Relaxed structures from a DFT study of C on O's site next to Ti on Hf's site in HfO2 (Pca21); on the O site with 3 Hf at a mean 2.10 Å

They can include metastable forms, forms that only their symmetry keeps from distorting, and reference structures, such as a clean host or a free molecule. Many lattices were held, and may come from another functional. Learned potentials proposed many of the starting structures, and made any amorphous part.

A supercell with the defect (1 C, 47 Hf, 95 O and 1 Ti atoms, charge +1, net moment 1 μB), relaxed in HSE06:
144
Lattice="-5.2461 -10.0602 5.0588 -5.2461 5.0301 -10.1176 5.2461 -5.0301 -10.1176" pbc="T T T"
Hf -0.182 -1.179 -17.703
O -1.449 -4.811 -16.444
O -1.377 0.223 -16.441
O -0.825 -2.207 -15.913
Hf -2.449 -6.207 -15.173
Hf 0.158 -3.859 -15.172
Hf -2.409 -1.072 -15.15
O -3.819 -5.269 -13.88
O -1.22 -4.846 -13.92
O -3.85 -0.199 -13.914
O -1.219 0.199 -13.919
O -1.908 -7.221 -13.378
O 0.698 -2.85 -13.376
O -1.93 -2.161 -13.391
O -4.544 -7.913 -13.342
O -4.578 -2.957 -13.29
Hf 2.447 -3.861 -12.651
Hf -2.797 -8.896 -12.641
Hf -5.408 -6.234 -12.595
Hf -0.181 -6.201 -12.646
Hf -2.811 -3.845 -12.637
Hf -0.169 -1.165 -12.634
Hf -2.808 1.184 -12.626
O -4.038 -10.262 -11.372
O -1.418 -9.88 -11.372
O -4.019 -5.227 -11.354
O 1.217 -5.216 -11.397
O -1.405 -4.844 -11.39
O 3.838 -4.843 -11.386
O -4.031 -0.194 -11.389
O -1.405 0.196 -11.389
O 1.913 -2.851 -10.857
O -0.708 -2.159 -10.851
O -3.318 -7.888 -10.829
O -5.942 -7.192 -10.799
O -0.706 -7.195 -10.837
O -3.322 -2.857 -10.824
O -5.957 -2.177 -10.828
O -3.33 2.168 -10.833
Hf -2.456 -11.239 -10.099
Hf -5.036 -8.872 -10.101
Hf 0.169 -8.888 -10.132
Hf -2.441 -6.191 -10.104
Hf 2.802 -6.211 -10.124
Hf -5.065 -3.858 -10.105
Hf 0.173 -3.838 -10.141
Hf -2.45 -1.166 -10.112
Hf -5.074 1.166 -10.123
O 1.418 -5.191 -8.886
O 4.033 -4.86 -8.856
O -1.23 -4.788 -8.872
O -3.848 -0.187 -8.858
O -6.484 0.199 -8.86
O -1.202 0.194 -8.864
O -3.832 -10.243 -8.843
O -1.202 -9.871 -8.838
O -3.829 -5.221 -8.83
O -6.457 -4.837 -8.846
O 0.769 -7.868 -8.406
O -1.914 -12.231 -8.3
O -4.509 -7.884 -8.285
O -7.159 -7.196 -8.285
O -1.855 -7.198 -8.286
O 3.315 -7.206 -8.299
O -4.53 -2.861 -8.291
O 0.717 -2.844 -8.329
O -7.164 -2.166 -8.309
O -1.924 -2.161 -8.302
O -4.553 2.167 -8.309
Hf -0.097 -6.162 -7.696
Hf -0.175 -11.233 -7.559
Hf -2.757 -8.881 -7.573
Hf 2.439 -8.929 -7.649
Hf -5.418 -6.2 -7.579
Hf -8.047 -3.854 -7.58
Hf -2.787 -3.863 -7.57
Hf 2.457 -3.836 -7.587
Hf -5.425 -1.177 -7.593
Hf -0.179 -1.176 -7.587
Hf -2.812 1.172 -7.581
O 1.25 -5.161 -6.358
O -4.026 -10.224 -6.32
O 1.223 -10.227 -6.3
O -1.401 -9.89 -6.286
O -9.278 -5.221 -6.321
O -4.05 -5.204 -6.304
O -1.394 -5.005 -6.323
O -6.66 -4.837 -6.317
O -4.052 -0.188 -6.327
O -1.422 0.177 -6.326
C 0.176 -7.488 -5.858
O -0.7 -12.235 -5.758
O -3.21 -7.869 -5.765
O -5.924 -7.197 -5.765
O -8.577 -2.861 -5.776
O -3.318 -2.882 -5.76
O 1.923 -2.847 -5.769
O -5.949 -2.153 -5.788
O -0.726 -2.214 -5.807
O -3.367 2.183 -5.785
O 1.559 -7.723 -5.746
Hf -7.691 -6.203 -5.051
Hf 0.178 -3.862 -5.055
Hf -2.457 -1.177 -5.055
Hf 0.177 -13.926 -5.048
Hf -2.455 -11.245 -5.046
Hf -5.057 -8.884 -5.048
Hf -2.539 -6.14 -4.984
Hf -5.097 -3.834 -5.048
Ti 0.143 -9.183 -4.91
O -3.826 -10.236 -3.792
O -1.212 -9.913 -3.768
O -9.081 -5.229 -3.793
O -3.854 -5.201 -3.784
O -6.461 -4.852 -3.787
O -1.218 -4.852 -3.805
O -3.844 -0.183 -3.808
O -1.217 0.182 -3.8
O -4.521 -7.868 -3.263
O -1.906 -7.209 -3.281
O 0.705 -2.86 -3.256
O -1.912 -2.167 -3.254
O -1.907 -12.228 -3.234
O -7.168 -7.21 -3.246
O -4.538 -2.855 -3.248
Hf -2.795 -8.891 -2.517
Hf -0.163 -6.252 -2.534
Hf -5.441 -6.217 -2.508
Hf -2.787 -3.839 -2.513
Hf -0.172 -1.17 -2.524
O -4.043 -10.246 -1.264
O -1.411 -9.875 -1.256
O -4.035 -5.224 -1.269
O -1.405 -4.858 -1.275
O -3.337 -7.89 -0.729
O -5.97 -7.216 -0.722
O -3.32 -2.864 -0.742
O -0.709 -2.178 -0.724
Hf -2.45 -11.227 0.02
Hf -5.077 -8.889 0.011
Hf -2.45 -6.215 -0.013
O -3.84 -10.246 1.268
O -3.839 -5.234 1.261
O -4.542 -7.886 1.813
